Computed values

Crystal, Space group, System, lab value, Functional, Remark, Result
orthorhombic Ti3Sn, -, -, -, HISS+SOC, -, mean density of states in a window of roughly ±0.4 eV centred on E_F 0.675 states/eV per atom
HfPdNiZn, "F-43m, No. 216", -, -, DFT (PBEsol), -, E_form -0.53 eV per atom
B1 potassium bromide, -, -, "band gap = 7.5 eV (rock-salt, approximate)", WC, -, computed band-gap energy 4.37 eV
Nb2Ru4TiAl, "P4/mmm, No. 123", (1+1) SL, -, DFT (r2SCAN), -, E_form -0.63 eV per atom
neptunyl fluoride, -, freestanding sheet, -, BEEF-vdW, -, ionisation energy 7.80 eV
Cs2Al2BiAsH2, "P3m1, No. 156", (2+2) SL, -, DFT (PBEsol), -, E_form -0.33 eV per atom
ordered TaZrInAl0.5Ga0.5, "P4mm, No. 99", (3+3) SL, -, WC, "doubtful: differences from other cells or methods may come from unequal k-meshes, smearings or other settings", mean density of states in a window of roughly ±0.4 eV centred on E_F 0.471 states/eV per atom
Hf2MnNi2, Immm, -, -, PET-OMat-S (machine-learned potential), -, E_form -0.35 eV per atom